Simulation summary

LDA on r2SCAN+rVV10 geometries predicts that an unsupported (-111) nanosheet comprising 6 cationic layers of m-HfO2 (P21/c) (2 H2O adsorbed on each face and 2 Y for Hf with 1 V_O, all per 44 Å² cell, dopants mid-slab) (remark: not checked against measurements) has a solution energy (taking up bixbyite Y2O3 and giving off monoclinic HfO2) of 0.704 eV per Y. r2SCAN+rVV10 predicts that an unsupported (001) nanosheet comprising 6 cationic layers of m-ZrO2 (P21/c) (2×1 lateral cell (54 Å²), no adsorbates, 1 substitutional Y at Zr sites and 1 H_i, dopants in cation layer 1 from the surface) (remark: not checked against measurements) has a solution energy (taking up bixbyite Y2O3 and H2O and giving off monoclinic ZrO2) of -1.513 eV per Y and a change on doping in the vacuum-level step (face near the dopants minus far face) of -1.22 eV.